First-principles data

Compound & Symmetry & System & Method & Remark & (2+/0) thermodynamic transition level above the valence band edge [eV] & (2+/0) thermodynamic transition level below the conduction band edge [eV] \\
\hline
monoclinic Ba$_{2}$Bi$_{2}$O$_{5}$ & No. 14 & V$_{O}$ defect, site 4e at 0.31 0.73 0.96 & r2SCAN with HSE06 band edges & further charges may be stable & 2.04 & 0.90 \\